Simulation summary

Q: What does r2SCAN meta-GGA give for SrZnF5 (space group C2/c)?
A: The Debye temperature from elastic constants is 302.9 K.